Formula, Symmetry, System, Functional, Remark, Surface energy [J/m2]
K-Mg-Bi compound KMgBi, P4/nmm, "(1 0 0) facet, t_film = 12.2 Å", GGA-PBE, doubtful: it includes the strain energy of another functional's geometry, 0.38